Simulation summary

At the GGA-PBEsol level, Co2GaAl (P4/mmm) (+3% uniaxial strain along [110]) shows a mean ε_trans of -0.696 %.
At the GGA-PBEsol level, trigonal Ga₂AlN₃ (P3m1, trigonal) (uniaxially strained by -3% along [112̄0]) shows a mean ε_trans of 0.722 %.
At the GGA-PBE level, δ3-molybdenum mononitride (uniaxially strained by -1% along [0001]) shows a mean ε_trans of 0.320 %.
At the r²SCAN level, ZnS (P3m1) (+1.6% uniaxial strain along [1-100]) shows a mean ε_trans of -0.474 %.